Computed values

α-cristobalite SiO2(101) with 4.9 single silanols per nm², reaction O-MoCl4* + H2O2 → O-MoCl3(OOH)* + HCl (co-reactant's ligand exchange; following O-H* + MoCl5 → O-MoCl4* + HCl; the grafted Mo is bonded to one O of the surface), 1.63 nm² cell by transition-state theory on rev-vdW-DF2//r2SCAN+rVV10 (remark: r2SCAN+rVV10 missed its lab check on barriers; a lower path may exist; the products lie above the transition state; the saddle may be that of another motion) -> log10 k (s⁻¹) for barrier crossing from the adsorbed state, 400 °C 8.8